DFT results

1. crystalline Ni3Ta/alumina: r²SCAN with HSE06 band edges (remark: a learned potential made the glass; doubtful) hole barrier height 3.96 eV
2. cadmium(0001)/magnesium orthogermanate (111) interface: r²SCAN+rVV10 (remark: this method failed a lab check: work of separation) ideal work of separation 1.21 J m⁻²